Simulation summary

1. BeCdSn2SbAs3 [Cm], -3.6% biaxial strain in the (001) plane: r2SCAN lowest optical phonon frequency at Γ (imaginary shown as negative) 51.70 cm^-1
2. Mg2Pb3S3Se2 [R-3m, no. 166], biaxial ε_∥ = +1%, (10-10) plane: MACE-MPA-0 (machine-learned potential) lowest optical phonon frequency at Γ (imaginary shown as negative) 23.71 cm^-1
3. titanite-type CaGe2O5 [C2/c]: r²SCAN+D3(BJ)-ATM lowest optical phonon frequency at Γ (imaginary shown as negative) 81.07 cm^-1, mean clamped-ion dielectric constant 3.534, long-wavelength refractive index n_∞ averaged over polarisation directions 1.880
4. AlMoTi2 [Fm-3m, no. 225]: PBEsol lowest optical phonon frequency at Γ (imaginary shown as negative) 165.1 cm^-1
5. As4GaIn4P [Imm2, no. 44], uniaxial [010] strain of -2.4%: r2SCAN lowest optical phonon frequency at Γ (imaginary shown as negative) 44.60 cm^-1
6. F6PbTa [R-3, no. 148]: HSE06 lowest optical phonon frequency at Γ (imaginary shown as negative) 35.48 cm^-1
7. Ta4W3Al [Pmmm]: MACE-MPA-0 (machine-learned potential) lowest optical phonon frequency at Γ (imaginary shown as negative) 70.85 cm^-1
8. Y2Se3 [C2/m], -3% biaxial strain in the (001) plane: r2SCAN lowest optical phonon frequency at Γ (imaginary shown as negative) 79.49 cm^-1
9. As4Ga3In4P3 [R3m, no. 160]: PBEsol lowest optical phonon frequency at Γ (imaginary shown as negative) 29.11 cm^-1
10. Al2CaZn2 [P4/mmm, no. 123]: r2SCAN lowest optical phonon frequency at Γ (imaginary shown as negative) 135.0 cm^-1, 300 K lattice-scattering resistivity in the basal plane 7.715 μΩ·cm, ρ_c (phonon-limited, 300 K) 11.60 μΩ·cm, λ_e-ph 0.285, average distance an electron travels between collisions at 300 K 16.25 nm
11. CSi5Sn2 [P-42m, no. 111]: HISS lowest optical phonon frequency at Γ (imaginary shown as negative) 97.95 cm^-1
12. CGa2Ni2Y [P4/mmm, no. 123]: MACE-MPA-0 (machine-learned potential) lowest optical phonon frequency at Γ (imaginary shown as negative) 60.72 cm^-1
13. C4MoSi2W [P3m1, no. 156], uniaxial [0001] strain of +1%: PBEsol lowest optical phonon frequency at Γ (imaginary shown as negative) 70.81 cm^-1
14. Al4N3Sb [Pmm2, no. 25], with the lattice vectors of Al4N3As: r2SCAN lowest optical phonon frequency at Γ (imaginary shown as negative) 117.5 cm^-1
15. InGa4P4Sb [R3m], +4.5% shear strain between [11-20] and [1-100]: r2SCAN lowest optical phonon frequency at Γ (imaginary shown as negative) 39.17 cm^-1
16. PdTa [P4/nmm, no. 129]: optB88-vdW lowest optical phonon frequency at Γ (imaginary shown as negative) 124.1 cm^-1